Computed values

| Formula | Case | Functional | Enthalpy of mixing from the two-dimensional end members Hf<sub>3</sub>ZrS<sub>8</sub> and Hf<sub>3</sub>ZrSe<sub>8</sub> of the same structure type [meV per atom] |
|---|---|---|---|
| ZrHf<sub>3</sub>SeS<sub>7</sub> | two-dimensional structure | PET-OMat-S+D3(BJ) (machine-learned potential) | 0.749 |
| ZrHf<sub>3</sub>Se<sub>6</sub>S<sub>2</sub> | two-dimensional structure | PET-OMat-S+D3(BJ) (machine-learned potential) | -2.302 |